First-principles data

orthorhombic CsKAgF5 [Pmmm] by LDA => transverse speed of sound in a polycrystal 1.588 km/s, elastic Debye temperature 202.7 K